crystal & symmetry & functional & electron-phonon resistivity at 300 K [μΩ·cm] \\
\hline
Hf5O2 & C2/c & PBEsol & 69.7 \\